{"compound": "aqueous [Si(C3H4O3)(OH)3]⁻", "system": "trigonal bipyramidal, singlet, ligand bound by 1 alcohol O and 1 carboxyl O; ligand, in any protonation state: L-lactate", "method": "B3LYP-D4/C-PCM with 12 explicit outer waters", "mean bond length from Si to the ligand's alcohol O [Å]": 1.694, "mean bond length from Si to the ligand's carboxyl O [Å]": 1.902, "mean bond length from Si to hydroxide [Å]": 1.685, "number of hydrogen bonds donated to the outer waters": 3, "number of hydrogen bonds accepted from the outer waters": 7}